crystal & system & theory & remark & result \\
\hline
adsorbate-free α-Al$_2$O$_3$(1$\bar{1}$02) & ordered monolayer of the thiol C10H5F17S (R-SH → RS* + H*, R = 1H,1H,2H,2H-perfluorodecyl, H* on a surface anion), packing density 2.74 molecules/nm², 2 per supercell & BEEF-vdW on rev-vdW-DF2 geometries & this kind of calculation missed its lab check; such changes were mostly too negative & change in work function after coating, taken as the vacuum-level step with band bending neglected 0.60 eV \\
bare Ni(111) & ordered monolayer of the phosphonic acid C2H7O3P (R-PO(OH)2 → RPO3H* + ½ H2, R = ethyl), 3.21 molecules per nm², 1 per cell & r²SCAN+rVV10 on rev-vdW-DF2 geometries & this kind of calculation missed its lab check; such changes were mostly too negative & ΔΦ -1.34 eV \\
bare wurtzite ZnO(10-10) & ordered monolayer of the alcohol C10H5F17O (R-OH → RO* + H*, R = 1H,1H,2H,2H-perfluorodecyl, H* on a surface anion), 1.99 molecules per nm², 1 per cell & rev-vdW-DF2 & this kind of calculation missed its lab check; such changes were mostly too negative & change in work function after coating, taken as the vacuum-level step with band bending neglected -0.51 eV \\
pristine (101) face of TiO$_2$ in the anatase structure & ordered monolayer of the sulfonic acid C10H5F17O3S (R-SO3H → RSO3* + H*, R = 1H,1H,2H,2H-perfluorodecyl, H* on a surface anion), packing density 3.45 molecules/nm², 2 per supercell & r²SCAN+rVV10 on rev-vdW-DF2 geometries & this kind of calculation missed its lab check; such changes were mostly too negative & change in work function after coating, taken as the vacuum-level step with band bending neglected 0.58 eV \\
bare Rh(111) & ordered monolayer of the thiol C2H6S (R-SH → RS* + ½ H2, R = ethyl), 4.6 molecules per nm², 2 per cell & BEEF-vdW on rev-vdW-DF2 geometries & this kind of calculation missed its lab check; such changes were mostly too negative & ΔΦ -1.54 eV \\
Au(111) (clean surface) & ordered monolayer of the alcohol C12H26O (R-OH → RO* + ½ H2, R = dodecyl), packing density 4.58 molecules/nm², 1 per supercell & r²SCAN+rVV10 on rev-vdW-DF2 geometries & this kind of calculation missed its lab check; such changes were mostly too negative; without the herringbone reconstruction & ΔΦ -0.78 eV \\
bare Pt(111) & ordered monolayer of the phosphonic acid C11H25O3P (R-PO(OH)2 → RPO3H* + ½ H2, R = undecyl), 3.75 molecules per nm², 1 per cell & r²SCAN+rVV10 on rev-vdW-DF2 geometries & this kind of calculation missed its lab check; such changes were mostly too negative & ΔΦ -1.68 eV \\
Al(111) (clean surface) & ordered monolayer of the amine C18H39N (R-NH2 → RNH2*, R = octadecyl), packing density 4.84 molecules/nm², 1 per supercell & rev-vdW-DF2 & this kind of calculation missed its lab check; such changes were mostly too negative; a thicker slab binds a little more weakly; its size may be too small, as electrons can leak through the layer & ΔΦ -2.65 eV \\